Simulation summary

optB88-vdW//r2SCAN+rVV10 run on clean Cu(110), (dimethylamino)trimethylsilane adsorbed, slab cell with a surface area of 1.08 nm² (remark: not checked against measurements) finished: adsorption energy of the intact molecule, negative when bound = -1.04 eV
r2SCAN+rVV10 run on B3-type Al0.67Sc0.33N with Gd at 12.5% cation-site occupancy, zero pressure, one Al26Sc16Gd6N48 SQS finished: average effective coordination number of Al = 4.0, mean bond distance of Al to its bonded neighbours = 1.923 angstrom, average effective coordination number of Sc = 4.0, mean bond distance of Sc to its bonded neighbours = 2.086 angstrom, average effective coordination number of Gd = 4.0, mean bond distance of Gd to its bonded neighbours = 2.246 angstrom
r2SCAN+rVV10 run on clean W(110), reaction W-[C2H6Si]* + HfCl4 → W-HfCl3* + [C2H6Si]Cl* at a full inhibitor layer of dichlorodimethylsilane (bound by SiMe2Cl2 → SiC2H6* + 2 Cl*; 2.0 per nm²), slab cell with a surface area of 1.48 nm² (remark: not checked against measurements) finished: reaction energy from the separated reactants to the adsorbed products = 0.75 eV
HSE06 run on 4H-silicon carbide [P63mc], Mn incorporated on the Si sublattice (Mn_Si), 4H polytype, charge -1, spin 2, on the quasi-cubic site of Si, about Cs symmetry, nucleus: Si with 4 C at 1.83 to 1.90 Å, 3.09 Å from the atom with the most spin, mean of 2 alike, the higher in isotropic coupling's size of 2 such finished: Voronoi spin population of the atom = 0.022 electrons, s contribution to the site's PAW-sphere spin magnetisation = 0.004 electrons, p-orbital spin population in the atom's PAW sphere = 0.004 electrons, d contribution to the site's PAW-sphere spin magnetisation = 0.004 electrons